Computed values

Within DFT-r2SCAN, Au1 Pt5 (#123) is found to have a states at the Fermi level of 1.23 per eV per atom. Within DFT-r2SCAN, ordered SrPd2Sb1.5As0.5 (#115) is found to have a colour CIELAB (L*) of 78, a colour CIELAB (a*) of 0.00, a colour CIELAB (b*) of 34 and a colour CIELAB (C*) of 34. B2 O4 Ra1 (#60) was studied in DFT-r2SCAN, where its mean Bader charge (Ra) equals 1.71 e, its mean Bader charge (B) equals 2.42 e and its mean Bader charge (O) equals -1.63 e. Within r2SCAN+rVV10, Rb3MnSc3Te8 (R-3m) is found to have a states at Fermi level with spin-orbit coupling of 0.23 per eV per atom. Cu1 Mg1 Zr1 (#189) was studied in DFT-r2SCAN, where its states at the Fermi level equals 0.78 per eV per atom. B1 Ir1 Pt1 (#43) was studied in DFT-r2SCAN, where its absorption of a small sphere in water (400 to 700 nm) equals 16 μm²/μm³ and its absorption of a small sphere in water (700 to 1350 nm) equals 5.0 μm²/μm³. Within DFT-r2SCAN, Ag1 Au1 Sr1 (#62) is found to have an electrons per atom (filled shells, Ag 4d) of 9.9, a band centre from the Fermi level (filled shells, Ag 4d) of -4.89 eV, an electrons per atom (filled shells, Au 5d) of 9.8 and a band centre from the Fermi level (filled shells, Au 5d) of -4.55 eV. Fe1 Li4 O7 Si2 (#9) was studied in r2SCAN+U, where its hole mass (along b) equals 38 m_e. C4H12N2S2Zn (#15) was studied in r2SCAN+rVV10 shifted to the HSE06 gap, where its refractive index at 589 nm (perpendicular to the ab plane) equals 1.76, its refractive index at 589 nm (along b) equals 1.77 and its refractive index at 589 nm (along a) equals 1.81. Within DFT-r2SCAN, Pd8GaAl2 (Immm) is found to have a nearest neighbours (Pd–Al) of 2.57 Å and a nearest neighbours (Pd–Ga) of 2.61 Å. ZnBiP14 (Pnma) was studied in DFT-r2SCAN, where its states at the Fermi level per eV per atom of its element (Zn 3d) equals 0.004, its states at the Fermi level per eV per atom of its element (Bi 6s) equals 0.006, its states at the Fermi level per eV per atom of its element (Bi 6p) equals 0.86 and its states at the Fermi level per eV per atom of its element (P 3p) equals 0.13. La1 O3 Pt1 (#12) was studied in DFT-r2SCAN, where its elastic constant (C46) equals -11.9 GPa.